Calculated properties

monoclinic Cs$_{2}$AlGaH$_{4}$ (space group Pm); r2SCAN+D3(BJ) (remark: doubtful: it includes the strain energy of another functional's geometry); energy relative to the composition-weighted average of CsAlH$_{2}$ and CsGaH$_{2}$ in their Cmcm forms -5.124 meV/atom
Ca3Cu2 (space group P4/mbm), Pt substituting for Cu, 1 in 12; r2SCAN-L; average DOS within approximately ±0.4 eV of the Fermi level 0.661 states/eV per atom
rhombohedral InAl$_{6}$Sb$_{7}$ (space group R3m), neutral antimony vacancy (site 6 of 7), 42-atom supercell; r2SCAN+D3(BJ)-ATM (remark: doubtful); total spin magnetic moment of the cell 0.315 Bohr magnetons; largest atomic spin magnetic moment 0.059 Bohr magnetons
trigonal In$_{8}$N$_{5}$As$_{3}$ (space group P3m1); v2-sregTM; average DOS within approximately ±0.4 eV of the Fermi level 0.095 states/eV per atom
Hf2SiGeO8 (space group I-4m2); HSE06; crystallographic density D$_{x}$ 7.320 g/cm3; mean nearest-neighbor separation 1.750 angstrom; lattice parameter along the a axis 6.607 angstrom; lattice parameter c 6.086 angstrom; average distance from Si to its 4 nearest neighbors 1.629 angstrom; average distance from Ge to its 4 nearest neighbors 1.728 angstrom
tetragonal BaMg$_{2}$AuZn (space group I4mm); PBEsol; V/N 24.7 Å^3/atom
rock-salt SrPo, (110) face, 11.9 Å thick film; revTPSS (remark: doubtful: it includes the strain energy of another functional's geometry); E$_{surf}$ 0.57 J/m²
tetragonal SrCu$_{2}$As$_{2}$ (space group P4/nmm); r2SCAN; V/N 18.6 Å^3/atom